Simulation summary

Within HSE06, In2Te in Cmcm (under 4 GPa pressure) is found to have a calculated bandgap of 0.00 eV. Within LC-ωPBE, Ga2O3 in P63/mmc is found to have a calculated min. direct gap of 9.623 eV, a modulus of rigidity (Hill average) of 90.27 GPa, a modulus of elasticity (Hill average) of 240.4 GPa, a c11 of 376.9 GPa, a c12 of 258.3 GPa and a c13 of 128.5 GPa. Experimentally, Ga2O3 (β, C2/m) has a smallest direct gap of 4.9 eV (ARPES), a shear modulus of 88 GPa (298 K, Voigt average of measured single-crystal stiffnesses) and a Young's modulus of 228 GPa (Voigt average from measured single-crystal stiffnesses). Mn3CoFe6Ni6 in I4mm (uniaxial strain ε = -1.5% along [001]) was studied in PBEsol, where its strain averaged over the two transverse directions equals 0.386 %. Cd4SSe2Te in P-4m2 was studied in PBEsol, where its lattice parameter along the a axis equals 4.347 Å, its lattice constant c equals 12.16 Å, its ρ equals 5.546 g/cm3 and its average nearest-neighbor distance ⟨d_NN⟩ equals 2.627 Å.